DFT results

DFT (r2SCAN) predicts that BeB4O6(OH)2 (space group P2_1, no. 4) has a shear modulus μ of 129 GPa and an E-modulus of 295 GPa.